| formula | symmetry | theory | result |
|---|---|---|---|
| Sc₄Rh₂PdSn | R-3m, No. 166 | r²SCAN | mean Bader atomic volume of scandium 10.9 Å^3; mean Bader atomic volume of rhodium 25.9 Å^3; mean Bader atomic volume of palladium 23.9 Å^3; mean Bader atomic volume of tin 27.6 Å^3 |
| NbCo5Al4 | P4/mmm | r²SCAN | mean Bader atomic volume of niobium 13.8 Å^3; mean Bader atomic volume of cobalt 17.1 Å^3; mean Bader atomic volume of aluminum 5.2 Å^3 |
| LaZrGe₃ | P6₃/mmc, No. 194 | r²SCAN | mean Bader atomic volume of lanthanum 22.7 Å^3; mean Bader atomic volume of zirconium 15.6 Å^3; mean Bader atomic volume of germanium 24.4 Å^3 |
| RbCoTiS₃ | P2₁/m, No. 11 | r²SCAN | mean Bader atomic volume of rubidium 26.5 Å^3; mean Bader atomic volume of cobalt 11.9 Å^3; mean Bader atomic volume of titanium 9.1 Å^3; mean Bader atomic volume of sulfur 26.8 Å^3 |